Calculated properties

The reaction BuNH2 → C4H10N* + H* (by N-H scission; BuNH2 = butylamine) on amorphous Al2O3 with 7.2 OH per nm² (1.11 nm² cell) was studied in r2SCAN+rVV10 (remark: one patch of a glass that a learned potential made; the slab has a lower form), where its H–O separation at the saddle point for the bond that forms equals 1.05 Å, its N–Al separation at the saddle point for the bond that forms equals 1.86 Å, its dTS(N–H) of the bond cleaved in the reaction equals 1.72 Å and its lower bound on the imaginary frequency of the transition state equals 72 cm^-1.

The reaction C2H5O* → C2H4 + OH* at a full inhibitor layer of ethanol (bound by EtOH + OH* → C2H5O* + H2O; 3.4 per nm²) on a-SiO2 slab with 4.1 surface OH per nm² (slab cell with a surface area of 1.45 nm²) was studied in r2SCAN+rVV10 (remark: one patch of a glass that a learned potential made; the slab has a lower form), where its H–O separation at the saddle point for the bond that forms equals 1.48 Å, its dTS(O–C) of the bond cleaved in the reaction equals 2.17 Å, its dTS(C–H) of the bond cleaved in the reaction equals 1.24 Å and its lower bound on the imaginary frequency of the transition state equals 1247 cm^-1.